{"formula": "amorphous-phase InGaZnO₄", "case": "O atom (bonded to 1 In, 1 Ga and 1 Zn; 3.24 Å from the defect) at an O vacancy (charge 0; the missing O was bonded to 2 Ga and 1 Zn; nearest metals In at 2.1 Å, Zn at 2.1 Å, Ga at 2.2 Å, Ga at 2.9 Å and In at 3.2 Å)", "xc": "r²SCAN", "remark": "such values missed their lab check; a learned potential made the glass; the sign means little, as η is near 1", "C_Q(¹⁷O) [MHz]": 5.37, "η (EFG)": 0.97}